Calculations on Ta substituting for Ru at the Σ5 (310)[001] symmetric tilt grain boundary in RuAl with the CsCl structure (one solute atom per 0.84 nm²) with DFT (PBEsol) (remark: not checked against measurements) yield an E_seg at the most stable segregation site, relative to a substitutional site in bulk RuAl (negative if bound) of -1.44 eV.